First-principles data

compound; space group; theory; volume per atom [A^3/atom]
Ti₃AlC₂; P6₃/mmc; r2SCAN+rVV10; 12.6